DFT results

Crystal, Symmetry, Functional, Mean atomic volume [Å3/atom]
BaPt4Cd, F-43m, AM05, 19.0